The reaction Ru(PhEt)(Et-chd) → Ru(PhEt)* + Et-chd* (Ru(PhEt)(Et-chd) = (1-ethyl-1,4-cyclohexadiene)(ethylbenzene)ruthenium) at a full inhibitor layer of (dimethylamino)trimethylsilane (bound by SiMe3(NMe2) → SiC5H14N* + ½ H2; 1.9 per nm²), less one molecule per cell, on Ru(0001) (clean surface) (1.57 nm² slab cell, gas phase at 10 Pa) was studied in transition-state theory on rev-vdW-DF2//r2SCAN+rVV10 (remark: not checked against measurements; from a constrained structure, not a true saddle; the inhibitors move aside, over an unknown barrier; with estimated vibrations), where its Arrhenius activation energy of the reaction from the adsorbed state at 250 °C equals 0.68 eV, its log10 k_fwd (k_fwd in s⁻¹, adsorbed reactant) at 250 °C equals 6.6, its log10 of the rate constant of the reverse reaction in s⁻¹ at 250 °C equals 6.9 and its lg(rf / s⁻¹) per site, reverse reaction excluded, T = 250 °C equals 4.1.